Within B2GP-PLYP-D3(BJ)//ωB97X-D3(BJ), gaseous Ge(hmds)2 (name: bis(bis(trimethylsilyl)amido)germanium) (remark: not checked against measurements) is found to have a vertical IE of 7.65 eV, an adiabatic ionisation potential (AIP) of 7.06 eV, a vertical electron affinity of 0.15 eV, an adiabatic electron affinity (AEA) of 0.78 eV and a vertical photodetachment energy of the anion of 1.27 eV.
gaseous Ta(CH2SiMe3)Cl4 (name: tetrachloro(trimethylsilylmethyl)tantalum) was studied in B2GP-PLYP-D3(BJ)//ωB97X-D3(BJ) (remark: not checked against measurements), where its vertical IE equals 10.15 eV, its vertical electron affinity equals 1.81 eV, its adiabatic electron affinity (AEA) equals 2.09 eV and its vertical photodetachment energy of the anion equals 2.36 eV.
gaseous XeF2 (name: xenon difluoride) was studied in B2GP-PLYP-D3(BJ)//ωB97X-D3(BJ) (remark: not checked against measurements; this method's vertical and adiabatic electronic energies are in an impossible order, so at least one is poor), where its vertical IE equals 12.23 eV and its adiabatic ionisation potential (AIP) equals 12.48 eV.
Within PBE0-D3(BJ)//ωB97X-D3(BJ), gaseous Ru(vtms)(CO)4 (name: tetracarbonyl(vinyltrimethylsilane)ruthenium) (remark: not checked against measurements) is found to have a vertical IE of 8.02 eV, an adiabatic ionisation potential (AIP) of 7.24 eV, an adiabatic electron affinity (AEA) of 0.84 eV and a vertical photodetachment energy of the anion of 2.01 eV.
gaseous SePh2 (name: diphenylselenium) was studied in ωB97M-V//ωB97X-D3(BJ) (remark: not checked against measurements), where its vertical IE equals 7.72 eV and its adiabatic ionisation potential (AIP) equals 7.56 eV.
gaseous MnEt(CO)5 (name: pentacarbonyl(ethyl)manganese) was studied in B2GP-PLYP-D3(BJ)//ωB97X-D3(BJ) (remark: not checked against measurements; the double hybrid and the other functionals disagree), where its vertical IE equals 9.36 eV.
Within PBE0-D3(BJ)//ωB97X-D3(BJ), gaseous SbMe2(OiPr) (name: isopropoxodimethylantimony) (remark: not checked against measurements) is found to have a vertical IE of 8.36 eV and an adiabatic ionisation potential (AIP) of 7.86 eV.
gaseous Sn(allyl)Me3 (name: (allyl)trimethyltin) was studied in CCSD(T)//ωB97X-D3(BJ) (remark: not checked against measurements), where its vertical IE equals 8.56 eV and its adiabatic ionisation potential (AIP) equals 7.73 eV.
gaseous Pt(OH)(hfac) (name: (hexafluoroacetylacetonato)(hydroxo)platinum) was studied in r2SCAN-D4//ωB97X-D3(BJ) (remark: not checked against measurements), where its vertical IE equals 8.84 eV, its adiabatic ionisation potential (AIP) equals 8.47 eV, its vertical electron affinity equals 2.08 eV, its adiabatic electron affinity (AEA) equals 2.53 eV and its vertical photodetachment energy of the anion equals 3.14 eV.
gaseous Al(MeCp)Me2 (name: dimethyl(methylcyclopentadienyl)aluminium) was studied in CCSD(T)//ωB97X-D3(BJ) (remark: not checked against measurements), where its vertical IE equals 8.04 eV and its adiabatic ionisation potential (AIP) equals 7.75 eV.
Within r2SCAN-D4//ωB97X-D3(BJ), gaseous YCl3(thf) (name: trichloro(tetrahydrofuran)yttrium) (remark: not checked against measurements) is found to have a vertical IE of 9.74 eV, an adiabatic ionisation potential (AIP) of 9.45 eV, an adiabatic electron affinity (AEA) of 0.45 eV and a vertical photodetachment energy of the anion of 1.19 eV.
Within r2SCAN-D4//ωB97X-D3(BJ), gaseous CoCp(CO)(OH2) (name: aqua(carbonyl)(cyclopentadienyl)cobalt) (remark: not checked against measurements; a ground state's spin is unsure) is found to have a vertical IE of 6.63 eV, an adiabatic ionisation potential (AIP) of 6.12 eV and an AEA to a weakly bound anionic complex of fragments of 1.24 eV.
gaseous Hf(NMe2)3(NSi2H6) (name: tris(dimethylamido)(disilylamido)hafnium) was studied in ωB97M-V//ωB97X-D3(BJ) (remark: not checked against measurements), where its vertical IE equals 7.96 eV and its adiabatic ionization potential with rearrangement of the cation equals 7.17 eV.
gaseous SbCl3(SMe2) (name: trichloro(dimethyl sulfide)antimony) was studied in PBE0-D3(BJ)//ωB97X-D3(BJ) (remark: not checked against measurements), where its vertical IE equals 8.78 eV, its AIE (cation is a loosely bound fragment complex) equals 8.24 eV, its vertical electron affinity equals 0.30 eV, its adiabatic electron affinity (AEA) equals 1.68 eV and its vertical photodetachment energy of the anion equals 3.34 eV.